Simulation summary

## a-GaZnO (Ga:Zn = 1:5), O atom (bonded to 1 Ga and 2 Zn; 2.62 Å from the defect) at an O vacancy holding one H (charge +1; as H on metal; the missing O was bonded to 1 Ga and 3 Zn; nearest metals Zn at 1.9 Å, Ga at 2.0 Å, Zn at 2.0 Å, Zn at 2.4 Å and Zn at 3.1 Å)
r2SCAN results
remark: such values missed their lab check; a learned potential made the glass
¹⁷O C_Q: 5.20 MHz
quadrupolar asymmetry parameter ηQ: 0.31

## α-cristobalite SiO2(101) with 4.9 single silanols per nm², surface O atom (bonded to Si, and to Si of the adsorbate; 0.1 Å above the adsorbate-free surface's top heavy atom) beside the adsorbed product of the step O-SiH2(SiH3)* + O3 → O-SiH(SiH3)(OOOH)* (earlier: Si3H8 binds at O-H and loses SiH3 as SiH4), coverage 0.61 per nm²
r2SCAN ΔSCF on r2SCAN+rVV10 geometries results
remark: its lab check passed, but had no case like this; the product may have lower forms
binding energy Eb of the oxygen 1s level with respect to the vacuum level of the surface without adsorbates (calibrated to one measured line): 537.78 eV
ΔBE(O 1s) vs. the substrate peak: -0.19 eV
initial-state O 1s chemical shift referenced to the substrate signal: -0.10 eV
final-state relaxation term in BE(O 1s) − BE(substrate O 1s): -0.09 eV

## SiH₃CH₃* → CH₃* + SiH₃* on the Co/Si-terminated CoSi(100) surface with 20.5 preadsorbed Co atoms/nm², A = 1.17 nm²
harmonic transition-state theory on RPBE//rev-vdW-DF2 results
remark: a pose with a barely broken bond is lower; an adsorbed state may be short-lived; it may split as it lands; the path may rise further; only an estimate, as no saddle converged; further bonds break past the saddle
log10(kf/s⁻¹) at 200 °C: 8.5
log10(kf/s⁻¹) at 300 °C: 9.2
log10(kf/s⁻¹) at 400 °C: 9.6

## reaction ZrF* + H* → Zr* + HF* on Al-terminated D023-ZrAl3(110)
RPBE//rev-vdW-DF2 results
remark: this method puts whole depositions too far uphill
ΔE of reaction with adsorbates at infinite separation: 2.55 eV

## trivalent Si center back-bonded to two Si atoms and one O atom near the Si(001)/HfSiO₄ interface, 0.7 Å into the Si from interface 1, the upper (001) face of Si against HfSiO4, total charge 0, reaction: Si• + H2 → Si-H + H
r2SCAN results
remark: one path at one site in one model; the same calculation in HSE06 missed its lab check
asymptotic reaction energy (separated reactants to separated products): 1.10 eV

## SiHF₂ adsorbate on Mo₅Si₃(110), Si-terminated
rev-vdW-DF2 results
nearest surface Mo distance from adsorbate Si: 2.42 Å
nearest surface Mo distance from adsorbate H: 1.81 Å
fluorine–silicon bond length in the adsorbate: 1.61 Å
silicon–hydrogen bond length in the adsorbate: 1.66 Å

## ordered Hf₀.₅Zr₀.₅O₂ (Pc), Co(Hf), polar orthorhombic phase, Hf and Zr in alternate (001) planes, charge 0, spin 5/2, about C1 symmetry, nucleus: O with 1 Co at 2.09 Å, 1 Hf at 2.10 Å and 2 Zr at 2.12 to 2.23 Å, 2.09 Å from the atom with the most spin
HSE06 results
remark: a lower, rearranged state exists
isotropic hyperfine parameter a for ¹⁷O: -9.89 MHz
¹⁷O dipolar hyperfine coupling T (A∥ = a_iso + 2T): -4.05 MHz
oxygen-17 quadrupole coupling constant (QCC): -1.00 MHz
electric field gradient asymmetry parameter: 0.86
N↑ − N↓ in the atom's Voronoi cell: 0.102 electrons
s contribution to the site's PAW-sphere spin magnetisation: 0.006 electrons

## a-GaZnO (Ga:Zn = 1:2), O atom (bonded to 1 Ga and 2 Zn; 3.76 Å from the defect) at an O vacancy holding one H (charge +1; as H on metal; the missing O was bonded to 1 Ga and 2 Zn; nearest metals Ga at 1.7 Å, Zn at 1.9 Å, Zn at 3.3 Å, Zn at 3.3 Å and Ga at 3.3 Å)
r2SCAN results
remark: such values missed their lab check; a learned potential made the glass
¹⁷O C_Q: 4.93 MHz
quadrupolar asymmetry parameter ηQ: 0.89